Simulation summary

Q: What does hybrid DFT (HSE06) give for RbBaYCl$_6$ (space group P$\bar{3}$1c)?
A: The calculated least direct gap is 6.72 eV and the calculated band gap with spin-orbit coupling is 6.64 eV.

Task: estimate the r2SCAN+rVV10 result for AuO (space group C2/m).
Answer: shear modulus 15.2 GPa, Young's modulus 42.1 GPa, Poisson ratio 0.39, density 11.9 g/cm³, hydrostatic bulk modulus 39.2 GPa and universal anisotropy index 29

Task: estimate the DFT (r2SCAN) result for AmSbO4 (space group P21/c).
Answer: volume 13.2 Å³/atom

Q: What does r2SCAN+rVV10 give for TaMoSe$_4$ (space group P$\bar{6}$m2)?
A: The width of hyperbolic range is 0.14 eV and the mean interband ε2 from 800 to 2500 nm is 2.4.

Task: estimate the DFT (r2SCAN) result for Fe$_5$Ni$_2$ (space group I4/mmm).
Answer: field gradient Vzz (Ni) -5.17 ×10²¹ V/m², field gradient's asymmetry (Ni) 0.00, quadrupole coupling size (Ni) 20.2 MHz and highest NQR line (Ni) 10.1 MHz

Q: What does DFT (r2SCAN) give for Mg$_3$AgAu$_2$ (space group P4/mmm)?
A: The interband ε2 (0.5 eV) is 37, the interband ε2 (0.75 eV) is 28, the interband ε2 (1 eV) is 24, the interband ε2 (1.25 eV) is 25, the interband ε2 (1.5 eV) is 21 and the interband ε2 (2 eV) is 14.

Task: estimate the DFT (r2SCAN) result for Ag₂RuF₆ (space group P4/mnc).
Answer: nearest neighbours (Ru–F) 1.88 Å and nearest neighbours (Ag–F) 2.42 Å

Q: What does r2SCAN shifted to the HSE06 gap give for BaCdP$_4$O$_{12}$ (space group P2$_1$/c)?
A: The refractive index at long wavelengths is 1.61, the electronic permittivity is 2.59, the refractive index at 589 nm is 1.62, the birefringence at long wavelengths is 0.007, the birefringence at 589 nm is 0.007 and the Abbe number is 76.